Calculated properties

| Crystal | Space group | Case | Method | Remark | Result |
|---|---|---|---|---|---|
| trigonal Ga₃InAl₂N₆ | No. 157 | - | PET-MAD-S 1.6 (machine-learned potential) | - | mean atomic volume 11.6 Å3/atom |
| WMoO6 | Pmn21 | sheet, 1 layer | LDA | doubtful: it includes the strain energy of another functional's geometry | ΔE_f -2.26 eV/atom |